Simulation summary

reaction Ru(CH2CHCHCH2)(PhEt)* → Ru(CH2CHCHCH)(PhEt)* + H* on Ru(0001) precovered with 7.5 CO per nm², 1.59 nm² cell, PhEt: ethylbenzene
functional: r2SCAN+rVV10//rev-vdW-DF2
remark: the same calculation in rev-vdW-DF2 missed its lab check on clean surfaces' barriers
energy of the transition state relative to the gas-phase reactant: -2.13 eV